{"compound": "amorphous InGaZnO4 of low density (5.24 g/cm³)", "system": "O atom (bonded to 1 In, 2 Ga and 1 Zn at 1.88 to 2.22 Å), defect-free, quenched sample 3", "method": "r2SCAN", "remark": "such values missed their lab check; a learned potential made the glass", "C_Q(¹⁷O) [MHz]": 2.23, "EFG asymmetry parameter η": 0.76}